At the HSE06 (relaxed in HSE06) level, fluorine substituting for oxygen in amorphous InGaZnO$_{4}$ (on O site, pre-defect bond distances to Ga/Zn/In = 1.86/1.97/2.21 Å) (remark: a learned potential made the glass; not checked against measurements; one site in one model; includes a lasting rearrangement of the glass) shows a transition level (+1/−1) below E$_{c}$ of -0.75 eV.
According to transition-state theory with Eckart tunneling on PW6B95-D3(BJ)//ωB97X-D3(BJ), the gas-phase ligand exchange InCp + Al(CH3)3 → In(CH3) + Al(CH3)2Cp (remark: not checked against measurements; a lower saddle may exist) has a log10 of the high-pressure-limit rate constant (cm³ molecule⁻¹ s⁻¹) at 100 °C of -26.4, a log10 of the high-pressure-limit rate constant (cm³ molecule⁻¹ s⁻¹) at 200 °C of -23.8, a log10 of the high-pressure-limit rate constant (cm³ molecule⁻¹ s⁻¹) at 300 °C of -22.1 and a log10 of the high-pressure-limit rate constant (cm³ molecule⁻¹ s⁻¹) at 400 °C of -20.9.
According to PBEsol ΔSCF on HSE06 geometries, an O atom (bonded to 3 Si at 1.77 to 1.80 Å; 1.8 Å from the defect's centre; 0.1 Å into the amorphous SiO2 from the interface) at a Si dangling bond (backed by three O) (charge +1; 1.5 Å into the amorphous SiO2 from the interface) in a stack of SiO2 on Si(001) (model 2) (remark: atoms' shifts narrowly missed their lab check; one small model of the interface) has an O 1s CLS vs. the same atom with the defect absent of 2.23 eV, an O 1s ΔBE, initial-state part (with defect minus without, same atom) of 2.51 eV and a final-state contribution to the O 1s core-level shift relative to the same atom without the defect of -0.28 eV.
At the DFT-LDA level, HfO$_{2}$, polar orthorhombic phase (Pca21) ((111) orientation, -3% biaxial strain, uniform P reversal, polar ↔ spacer layer exchange) (remark: the same calculation in r2SCAN+rVV10 missed its lab check; real films switch at far lower fields) shows an intrinsic switching field from the maximum slope of the energy path, forward of 12.9 MV/cm and a homogeneous-switching coercive field from the path's steepest slope, backward of 12.9 MV/cm.
At the HSE06+rVV10 on r²SCAN+rVV10 geometries level, Ti single atom on defective free-standing 1H-MoTe$_{2}$ monolayer with one missing Mo atom (remark: not checked against measurements; the top is a crossing of two electronic states; leaving the opening costs more) shows a trans-sheet penetration energy barrier measured from the deepest adsorption or binding site of 5.49 eV.
According to r²SCAN+rVV10 with HSE06 band edges, a molybdenum dopant on a gallium site (MoGa) in zincblende GaSb in #216 (remark: an unsure finite-size correction; spin-orbit coupling matters here, and is left out; less sure for a partly filled d or f shell; a charge may not be stable) has an acceptor level (0/−1) above E$_{v}$ of 0.77 eV and an acceptor level (0/−1) below E$_{c}$ of 0.11 eV.
At the rev-vdW-DF2//r²SCAN+rVV10 level, the reaction [C6H17N2Si]* + Ti(NMe2)4 → NMe2* + [C6H17N2Si]Ti(NMe2)3* (Ti(NMe2)4 = tetrakis(dimethylamido)titanium) at a full inhibitor layer of bis(dimethylamino)dimethylsilane (bound by SiMe2(NMe2)2 → SiC6H17N2* + ½ H2; 1.9 per nm²), less one molecule per cell, on bare ruthenium(0001) (1.57 nm² periodic slab model) (remark: not checked against measurements; from a constrained structure, not a true saddle) shows an energy of the transition state with respect to the separated reactants of 1.60 eV and a transition-state energy relative to the adsorbed state of 2.60 eV.
According to r2SCAN meta-GGA, AlN in the flat-layer P6_3/mmc-type hexagonal structure (planarity imposed), with Zn on 16.7% and Hf on 16.7% of cation sites (zero external stress, random alloy modelled by one Al$_{32}$Zn$_{8}$Hf$_{8}$N$_{48}$ SQS) (remark: the same calculation in HSE06 missed its lab check) has a calculated energy gap (counting any defect levels) of 1.17 eV.
At the rev-vdW-DF2 level, the elementary step CH$_{2}$NH$_{2}$* → CH$_{2}$NH* + H* on the Si-terminated (011) surface of IrSi (axes b < a < c) shows a breaking N-H bond distance at the TS of 1.45 Å, a magnitude of the TS imaginary frequency with the slab atoms held fixed of 1206 cm-1, a net Bader charge of the adsorbate at the transition state of -0.53 e and a ZPE correction to E$_{a}$,fwd of -0.22 eV.
According to LAK + Landauer transport, interstitial carbon in the asymmetric Σ75 52.2° grain boundary (3 $\bar{4}$ 0)/(2 $\bar{1}$1 10) of body-centred cubic molybdenum (140 sites prescreened with a machine-learned potential, this one at rank 57 from the most stable, 0.67 solute atoms per square nanometre) (remark: the same calculation in r2SCAN missed its lab check on pure metals' clean boundaries) has an excess specific resistance relative to the clean boundary of 0.032 fΩ m², an area-specific resistance of 1.03 fΩ m², an electron reflection coefficient R (mean), (3 $\bar{4}$ 0) side incidence of 54.3 %, an electron reflection coefficient R (mean), (2 $\bar{1}$1 10) side incidence of 53.6 % and a Landauer conductance per unit area of 0.5234 ×10¹⁵ S/m².
At the HSE06 hybrid DFT level, interstitial H in a stack of amorphous Ta$_{2}$O$_{5}$ between TiN(001) electrodes with 5.2 extra O per nm² (2.4 angstrom from the electrode's outer atomic plane at interface no. 1, 8.6×10¹³ per square centimetre) (remark: one site in one model; only its sign was checked against measurements) shows an electron injection barrier shift (positive = EWF increase) of -0.13 eV.
According to r²SCAN+rVV10, one K atom on free-standing pristine monolayer InSe (remark: this method missed its lab check; may not be converged) has an E$_{ads}$ at the most favorable site, referenced to the isolated atom, positive for binding of 1.67 eV, an E$_{TS}$ − E$_{free}$ atom for penetration through the sheet of 0.98 eV, a ΔE at the most stable site vs. bulk K of -0.75 eV and a relative energy of the pass-through transition state (zero: K atom in its bulk) of 1.90 eV.
At the DFT-LDA level, SmAlO$_{3}$ in its perovskite form (Pnma phase, no external stress, a ≤ b ≤ c in pseudocubic notation) (remark: the same calculation in r2SCAN+rVV10 missed its lab check) shows a wavenumber of the soft transverse optical phonon polarised along a of 212 cm-1, a frequency of the b-polarised soft phonon of 202 cm-1, a frequency of the soft mode polarized along c of 202 cm-1, a soft-mode dielectric strength normalised to the sum over all polar phonons (E ∥ a) of 0.65, a proportion of the ionic dielectric response along b arising from the soft phonon of 0.35 and a ratio of the soft-mode dielectric strength to the ionic permittivity along c of 0.35.
At the RPBE//rev-vdW-DF2 level, WO(CH$_{3}$)Cl$_{3}$* → WOCl$_{3}$* + CH$_{3}$* on W(110) (remark: this method puts whole depositions too far uphill) shows a ΔE$_{rxn}$ (species adsorbed separately) of -1.31 eV.
At the r2SCAN meta-GGA level, a Tc-on-Ga substitution in β-gallium(III) oxide in C2/m, monoclinic (lowest-energy configuration for each charge state) (remark: the supercell may bias an open shell's anisotropy; not checked against measurements) shows a strain derivative of the formation energy in charge state 0 under tensile biaxial strain in the (001) plane of -100 meV/% and a strain coefficient of the formation energy for uniaxial stress along [100], tension positive, charge state q = 0 of -8 meV/%.
At the r²SCAN+rVV10 level, Y,Gd-codoped polar orthorhombic (Pca2_1) Hf$_{0.5}$Zr$_{0.5}$O$_{2}$ with Y on 6.25% and Gd on 6.25% of the cation sites and compensating vacancies on 3.12% of the O sites (fully relaxed, one Hf$_{14}$Zr$_{14}$Y$_{2}$Gd$_{2}$O$_{62}$ SQS, uniform shift-across (SA) switching path through Pbcm, O passing through the cation planes) (remark: 4f levels left out) shows a V‡ per cation site of 33.78 Å³ and a calculated energy gap (at the transition state) of 3.67 eV.